We ran GGA-PBEsol on tetragonal BaMg2AgSi (space group No. 107) (+1% biaxial strain in the (001) plane) (remark: doubtful: the average over energy may be far from the value at the Fermi level itself, and can even change the other way) and found that its D(E) averaged from about 0.2 eV below to about 0.2 eV above EF is 0.441 states/eV per atom.

We ran r²SCAN on hexagonal trinickel nitride (-1% uniaxial strain along [11-20]) and found that its D(E) averaged from about 0.2 eV below to about 0.2 eV above EF is 0.567 states/eV per atom, its strain energy is 0.618 meV per atom and its stress along the uniaxial loading direction (positive for tension) is -1.965 GPa.

When FeZn6 (space group Fm-3m) is calculated with GGA-PBEsol, the D(E) averaged from about 0.2 eV below to about 0.2 eV above EF is 0.310 states/eV per atom, the near-EF spin polarization is 23.03 %, the Voigt–Reuss–Hill shear modulus is 52.65 GPa, the VRH-averaged elastic modulus E is 136.1 GPa, the second-order elastic constant C11 is 150.4 GPa and the second-order elastic constant C12 is 88.45 GPa.

We ran GGA-PBEsol on orthorhombic Sc4AsSe3 (space group No. 65) (-1.5% uniaxial strain along [010]) and found that its D(E) averaged from about 0.2 eV below to about 0.2 eV above EF is 0.468 states/eV per atom, its strain energy is 3.178 meV per atom and its stress along the uniaxial loading direction (positive for tension) is -3.357 GPa.